First-principles data

We ran HSE06 on r2SCAN geometries on MgZnO2:F (space group Pmc2₁) with F substituting 3.12% of O, [F_O] = 1.3×10²¹ cm⁻³ (ordered alloy, periodic array of neutral dopants, site beside 2 Mg and 2 Zn, at the undoped r2SCAN lattice, site symmetry m, no spin-orbit coupling) (remark: not checked against measurements; another form is close in energy, and other methods may prefer it) and found that its shift of the valence band edge on doping (aligned at the host's cores) is -0.047 eV, its spectral weight kept by the valence band edge is 90 %, its share of the valence band edge on F is 0.0 %, its shift of the conduction band edge on doping (aligned at the host's cores) is -0.258 eV, its spectral weight kept by the conduction band edge is 99 % and its share of the conduction band edge on F is 1.1 %.

When 4H-SiC (P63mc) with Tl on 1.56% of the C sites (7.6×10²⁰ cm⁻³) (periodic array of neutral dopants, site beside 4 Si (hexagonal), at the undoped r2SCAN lattice, site symmetry 3m, no spin-orbit coupling) is calculated with r2SCAN meta-GGA (remark: not checked against measurements; another form is close in energy, and other methods may prefer it), the shift of the valence band edge on doping (aligned at the host's cores) is -0.115 eV, the spectral weight kept by the valence band edge is 86 %, the share of the valence band edge on Tl is 0.6 %, the spin splitting of the valence band edge (minority minus majority) is 0.010 eV, the shift of the conduction band edge on doping (aligned at the host's cores) is 0.016 eV and the spectral weight kept by the conduction band edge is 92 %.

When 4H-SiC (P63mc) with Pb on 1.56% of the C sites (7.6×10²⁰ cm⁻³) (periodic array of neutral dopants, site beside 4 Si (hexagonal), at the undoped r2SCAN lattice, site symmetry 3m, no spin-orbit coupling) is calculated with r2SCAN meta-GGA (remark: not checked against measurements; another form is close in energy, and other methods may prefer it), the shift of the valence band edge on doping (aligned at the host's cores) is -0.136 eV, the spectral weight kept by the valence band edge is 82 %, the share of the valence band edge on Pb is 1.2 %, the shift of the conduction band edge on doping (aligned at the host's cores) is -0.029 eV, the spectral weight kept by the conduction band edge is 90 % and the share of the conduction band edge on Pb is 2.3 %.

We ran HSE06 on r2SCAN geometries on GaP (F-43m) at a substitutional Be doping level of 7.7×10²⁰ cm⁻³ (Ga-site dopant fraction x = 3.12%) (periodically repeated neutral dopants, lattice constants fixed at the undoped r2SCAN values, no SOC) (remark: not checked against measurements) and found that its shift of the valence band edge on doping (aligned at the host's cores) is 0.080 eV, its spectral weight kept by the valence band edge is 99 %, its share of the valence band edge on Be is 0.6 %, its shift of the conduction band edge on doping (aligned at the host's cores) is 0.058 eV, its spectral weight kept by the conduction band edge is 99 % and its share of the conduction band edge on Be is 0.6 %.

When crystalline InAlP2 (P-4m2) with 3.4×10²⁰ cm⁻³ of Si impurities at 3.12% In-site occupancy (ordered alloy phase, periodic dopants in the neutral charge state, undoped r2SCAN lattice vectors, spin-orbit effects omitted) is calculated with TASK on r2SCAN geometries (remark: not checked against measurements), the shift of the valence band edge on doping (aligned at the host's cores) is -0.017 eV, the spectral weight kept by the valence band edge is 97 %, the share of the valence band edge on Si is 0.1 %, the shift of the conduction band edge on doping (aligned at the host's cores) is -0.108 eV, the spectral weight kept by the conduction band edge is 85 % and the share of the conduction band edge on Si is 5.8 %.

When InGaZnO4 (space group R3m) doped with 1.4×10²¹ cm⁻³ I on 2.78% of the O sites (Ga and Zn separated into different layers, periodic neutral dopants, 1Ga+3Zn neighbor site, undoped r2SCAN lattice parameters, w/o SOC) is calculated with TASK on r2SCAN geometries (remark: not checked against measurements), the shift of the valence band edge on doping (aligned at the host's cores) is -0.028 eV, the spectral weight kept by the valence band edge is 51 %, the share of the valence band edge on I is 22 %, the shift of the conduction band edge on doping (aligned at the host's cores) is -0.081 eV, the spectral weight kept by the conduction band edge is 94 % and the share of the conduction band edge on I is 1.1 %.

We ran HSE06 on r2SCAN geometries on AlAs (F-43m) at a substitutional Se doping level of 6.8×10²⁰ cm⁻³ (As-site dopant fraction x = 3.12%) (periodically repeated neutral dopants, lattice constants fixed at the undoped r2SCAN values, no SOC) (remark: not checked against measurements) and found that its shift of the valence band edge on doping (aligned at the host's cores) is -0.058 eV, its spectral weight kept by the valence band edge is 98 %, its share of the valence band edge on Se is 1.2 %, its shift of the conduction band edge on doping (aligned at the host's cores) is -0.063 eV, its spectral weight kept by the conduction band edge is 98 % and its share of the conduction band edge on Se is 2.7 %.

We ran HSE06 on r2SCAN geometries on CdTe (F-43m) with Al on 3.12% of the Cd sites (4.5×10²⁰ cm⁻³) (periodic array of neutral dopants, at the undoped r2SCAN+rVV10 lattice, no spin-orbit coupling) (remark: not checked against measurements) and found that its shift of the valence band edge on doping (aligned at the host's cores) is -0.062 eV, its spectral weight kept by the valence band edge is 97 %, its share of the valence band edge on Al is 0.1 %, its shift of the conduction band edge on doping (aligned at the host's cores) is -0.123 eV, its spectral weight kept by the conduction band edge is 97 % and its share of the conduction band edge on Al is 2.5 %.

We ran LAK on r2SCAN+rVV10 geometries on 2H-WS2 (space group P63/mmc) with Ti replacing 4.17% of the W atoms (7.7×10²⁰ cm⁻³) (layered bulk, neutral dopants in a periodic supercell, undoped r2SCAN+rVV10 lattice parameters, without SOC) (remark: not checked against measurements; its carriers just fill a band of the ordered array, and might be free in a random alloy) and found that its shift of the valence band edge on doping (aligned at the host's cores) is 0.171 eV, its spectral weight kept by the valence band edge is 89 %, its share of the valence band edge on Ti is 5.7 %, its shift of the conduction band edge on doping (aligned at the host's cores) is 0.061 eV, its spectral weight kept by the conduction band edge is 96 % and its share of the conduction band edge on Ti is 0.9 %.

We ran r2SCAN meta-GGA on P6_3mc ZnO with a substitutional Pb_Zn concentration of 5.9×10²⁰ cm⁻³ (1.39% of Zn sites) (periodically repeated neutral dopants, lattice constants fixed at the undoped r2SCAN values, no SOC) (remark: not checked against measurements) and found that its shift of the valence band edge on doping (aligned at the host's cores) is 0.005 eV, its spectral weight kept by the valence band edge is 97 % and its share of the valence band edge on Pb is 0.0 %.

We ran r2SCAN meta-GGA on AlN (hexagonal, P63mc) with 2.78% Sc occupancy on the Al site (1.3×10²¹ cm⁻³) (periodically repeated neutral dopants, lattice constants fixed at the undoped r2SCAN values, no SOC) (remark: not checked against measurements) and found that its shift of the valence band edge on doping (aligned at the host's cores) is -0.047 eV, its spectral weight kept by the valence band edge is 99 %, its share of the valence band edge on Sc is 1.2 %, its shift of the conduction band edge on doping (aligned at the host's cores) is 0.009 eV, its spectral weight kept by the conduction band edge is 99 % and its share of the conduction band edge on Sc is 0.6 %.

When P6_3mc AlN with a substitutional Ge_Al concentration of 6.7×10²⁰ cm⁻³ (1.39% of Al sites) (periodically repeated neutral dopants, lattice constants fixed at the undoped r2SCAN values, no SOC) is calculated with r2SCAN meta-GGA (remark: not checked against measurements), the shift of the valence band edge on doping (aligned at the host's cores) is -0.006 eV, the spectral weight kept by the valence band edge is 98 %, the share of the valence band edge on Ge is 0.3 % and the spin splitting of the valence band edge (minority minus majority) is 0.017 eV.